Calculated properties

compound  space group  system  method  result  lab value
α-AlF3  R-3c  +3% biaxial strain in the (0001) plane  HSE06@PBE  computed minimum direct band gap 9.902 eV  unstrained AlF3 (R-3c): band gap = 11.0 eV (approximate value)
LaAgTa2O7  I-4m2  -2% uniaxial strain along [110]  DFT-PBE  atomic volume 15.1 A^3/atom  -